First-principles data

When HfTaSSe<sub>3</sub> [No. 6] is calculated with r²SCAN+D3(BJ), the lattice constant a is 6.162 Å, the lattice constant b is 3.568 Å, the lattice constant c is 6.204 Å, the density is 7.650 g/cm³, the mean distance to the nearest neighbour is 2.546 Å and the β of the conventional cell is 90.06 °.

We ran DFT (PBEsol) on the point defect Ga<sub>Ge</sub> (6-fold site) in CuMn<sub>2</sub>Ge<sub>2</sub> [No. 13] (1-in-12 replacement) and found that its lattice constant a is 3.993 Å, its lattice constant b is 6.682 Å, its lattice constant c is 4.955 Å, its mean distance from the doped site to its 6 nearest neighbours is 2.511 Å and its change in volume per atom is 0.276 %.

We ran hybrid DFT (HSE06) on AgInGeS4 [I-4] and found that its lattice constant a is 5.949 Å and its lattice constant c is 9.968 Å.

When Sb substituting for P in Mg3Pb3P2TeO14 [P321] (1 in 4) is calculated with DFT (r2SCAN), the lattice constant a is 8.485 Å, the lattice constant c is 5.253 Å, the mean distance from the doped site to its 4 nearest neighbours is 1.872 Å and the change in volume per atom is 2.134 %.

We ran DFT (r2SCAN) on the point defect Ag<sub>Au</sub> (next to 10 Au and 2 Ni) in NiAu<sub>7</sub> [No. 225] (1-in-28 replacement) and found that its lattice constant a is 8.115 Å, its mean distance from the doped site to its 12 nearest neighbours is 2.867 Å and its change in volume per atom is -0.066 %.

When Al<sub>3</sub>N<sub>2</sub>P [No. 119] is calculated with DFT (r2SCAN), the lattice constant a is 3.375 Å and the lattice constant c is 13.88 Å.

When Sc<sub>2</sub>Rh<sub>4</sub>Zn<sub>2</sub>B [No. 139] is calculated with DFT (r2SCAN), the lattice constant a is 5.879 Å, the lattice constant c is 7.379 Å, the density is 8.374 g/cm³, the mean distance to the nearest neighbour is 2.236 Å and the mean distance from Zn to its nearest neighbour is 2.144 Å.

When CdIn<sub>2</sub>GeN<sub>4</sub> [No. 121] is calculated with DFT (r2SCAN), the lattice constant a is 4.979 Å, the lattice constant c is 9.283 Å, the density is 6.794 g/cm³, the mean distance to the nearest neighbour is 1.995 Å and the mean distance from In to its 4 nearest neighbours is 2.157 Å.

We ran r²SCAN+rVV10 on the point defect N<sub>Se</sub> (site 2 of 2) in ordered MoS<sub>0.25</sub>Se<sub>0.5</sub>Te<sub>1.25</sub> [No. 8] (1-in-4 replacement) and found that its lattice constant a is 28.05 Å, its lattice constant b is 3.412 Å, its lattice constant c is 5.901 Å, its mean distance from the doped site to its 3 nearest neighbours is 1.986 Å and its change in volume per atom is -1.657 %.

We ran DFT (r2SCAN) on Cl substituting for S in Y2SiS [I41/amd] (10% Cl) and found that its lattice constant a is 5.707 Å, its lattice constant c is 11.47 Å, its mean distance from the doped site to its 6 nearest neighbours is 2.950 Å and its change in volume per atom is 0.293 %.

When the point defect N<sub>O</sub> in MgLa<sub>2</sub>NbO<sub>6</sub> [No. 148] (1-in-18 replacement) is calculated with DFT (r2SCAN), the lattice constant a is 5.750 Å, the lattice constant c is 13.53 Å, the mean distance from the doped site to its 2 nearest neighbours is 2.005 Å and the change in volume per atom is 1.092 %.

We ran DFT (r2SCAN) on the point defect Sb<sub>Te</sub> (site 2 of 3) in ordered Cd<sub>0.25</sub>Hg<sub>0.75</sub>Te [No. 31] (1-in-16 replacement) and found that its lattice constant a is 9.233 Å, its lattice constant b is 8.018 Å, its lattice constant c is 7.637 Å, its mean distance from the doped site to its 4 nearest neighbours is 2.738 Å and its change in volume per atom is -0.417 %.

We ran DFT (r2SCAN) on the point defect Ge<sub>Si</sub> (site 4 of 4) in Nb<sub>4</sub>IrPd<sub>3</sub>Si<sub>4</sub> [No. 6] (1-in-8 replacement) and found that its lattice constant a is 6.453 Å, its lattice constant b is 3.785 Å, its lattice constant c is 7.412 Å, its mean distance from the doped site to its 9 nearest neighbours is 2.620 Å and its change in volume per atom is 0.652 %.

When Ba<sub>2</sub>Hf<sub>3</sub>O<sub>8</sub> [No. 12] is calculated with hybrid DFT (HSE06), the lattice constant a is 12.53 Å, the lattice constant b is 6.534 Å and the lattice constant c is 5.495 Å.

When the point defect Se<sub>Cl</sub> in Ag<sub>2</sub>ClF<sub>2</sub> [No. 70] (1-in-6 replacement) is calculated with DFT (r2SCAN), the lattice constant a is 7.850 Å, the lattice constant b is 8.986 Å, the lattice constant c is 9.530 Å, the mean distance from the doped site to its 2 nearest neighbours is 2.548 Å and the change in volume per atom is -0.098 %.

We ran r²SCAN+rVV10 on the point defect Mo<sub>Nb</sub> in PtNb<sub>2</sub>Te<sub>6</sub> [No. 12] (1-in-10 replacement) and found that its lattice constant a is 13.73 Å, its lattice constant b is 3.572 Å, its lattice constant c is 11.24 Å, its mean distance from the doped site to its 7 nearest neighbours is 2.797 Å and its change in volume per atom is -0.490 %.

When the point defect Al<sub>Cd</sub> (site 3 of 4) in ordered Cd<sub>0.8</sub>Zn<sub>0.2</sub>Se<sub>0.2</sub>Te<sub>0.8</sub> [No. 8] (Al doping level: 12.5%) is calculated with DFT (r2SCAN), the lattice constant a is 14.85 Å, the lattice constant b is 4.530 Å, the lattice constant c is 11.05 Å, the mean distance from the doped site to its 4 nearest neighbours is 2.674 Å and the change in volume per atom is 0.087 %.

We ran DFT (r2SCAN) on Au<sub>3</sub>AgSn<sub>2</sub> [No. 63] and found that its lattice constant a is 12.25 Å, its lattice constant b is 7.534 Å, its lattice constant c is 5.713 Å, its density is 11.79 g/cm³, its mean distance to the nearest neighbour is 2.808 Å and its shortest distance between two atoms is 2.803 Å.

We ran DFT (r2SCAN) on the point defect C<sub>N</sub> in Na<sub>5</sub>WNO<sub>4</sub> [No. 36] (1-in-4 replacement) and found that its lattice constant a is 9.822 Å, its lattice constant b is 5.802 Å, its lattice constant c is 10.55 Å, its mean distance from the doped site to its nearest neighbour is 1.893 Å and its change in volume per atom is 0.899 %.

When MgYRh [P-62m] is calculated with DFT (r2SCAN), the lattice constant a is 7.282 Å, the lattice constant c is 4.032 Å, the density is 5.814 g/cm³, the mean distance to the nearest neighbour is 2.811 Å and the shortest distance between two atoms is 2.681 Å.

We ran DFT (r2SCAN) on the point defect Sr<sub>Ba</sub> (site 2 of 3) in Ba<sub>3</sub>LaTi<sub>4</sub>O<sub>12</sub> [No. 123] (1-in-6 replacement) and found that its lattice constant a is 5.618 Å, its lattice constant c is 7.917 Å, its mean distance from the doped site to its 12 nearest neighbours is 2.759 Å and its change in volume per atom is -0.798 %.

We ran DFT (r2SCAN) on FePTe [P21/c] and found that its lattice constant a is 6.048 Å, its lattice constant b is 5.938 Å and its lattice constant c is 6.033 Å.

We ran DFT (r2SCAN) on TaMo<sub>2</sub>CrN<sub>2</sub> [No. 99] and found that its lattice constant a is 3.061 Å and its lattice constant c is 7.612 Å.

When Ti<sub>3</sub>SeO<sub>8</sub> [No. 1] is calculated with hybrid DFT (HSE06), the lattice constant a is 5.082 Å, the lattice constant b is 5.329 Å and the lattice constant c is 6.277 Å.

When S substituting for P in Y2PTe [R3m] (25% S) is calculated with DFT (r2SCAN), the lattice constant a is 4.069 Å, the lattice constant c is 21.62 Å, the mean distance from the doped site to its 6 nearest neighbours is 2.813 Å and the change in volume per atom is -0.957 %.

We ran DFT (r2SCAN) on D88 Ti<sub>5</sub>Si<sub>3</sub> and found that its lattice constant a is 7.445 Å and its lattice constant c is 5.111 Å. Experimentally, it has a = 7.444, c = 5.143 Å (hexagonal).

We ran DFT (PBEsol) on ordered K<sub>0.5</sub>Rb<sub>0.5</sub>UO<sub>3</sub> [No. 225] and found that its lattice constant a is 8.596 Å.

When the point defect Bi<sub>As</sub> (site 4 of 6) in In<sub>3</sub>Ga<sub>2</sub>AlAs<sub>6</sub> [No. 6] (1-in-24 replacement) is calculated with DFT (r2SCAN), the lattice constant a is 7.244 Å, the lattice constant b is 4.180 Å, the lattice constant c is 10.27 Å, the mean distance from the doped site to its 4 nearest neighbours is 2.752 Å and the change in volume per atom is 1.362 %.

When the point defect Al<sub>Sn</sub> in Mg<sub>7</sub>Sn [No. 139] (1-in-9 replacement) is calculated with DFT (r2SCAN), the lattice constant a is 4.453 Å, the lattice constant c is 18.09 Å, the mean distance from the doped site to its 12 nearest neighbours is 3.098 Å and the change in volume per atom is -0.499 %.

We ran DFT (PBEsol) on Pd substituting for Ag (4-fold site) in Sr2Ag3InBi4 [C222] (1 in 9) and found that its lattice constant a is 6.920 Å, its lattice constant b is 6.885 Å, its lattice constant c is 11.97 Å, its mean distance from the doped site to its 4 nearest neighbours is 2.916 Å and its change in volume per atom is -1.434 %.

We ran DFT (r2SCAN) on Hg substituting for Ga (site 4 of 5) in Ga5Al3As4Sb4 [Cm] (10% Hg) and found that its lattice constant a is 27.66 Å, its lattice constant b is 4.157 Å, its lattice constant c is 7.276 Å, its mean distance from the doped site to its 4 nearest neighbours is 2.715 Å and its change in volume per atom is 0.788 %.

When CdHg<sub>2</sub>Se<sub>3</sub> [No. 9] is calculated with DFT (r2SCAN), the lattice constant a is 7.551 Å, the lattice constant b is 13.08 Å and the lattice constant c is 7.557 Å.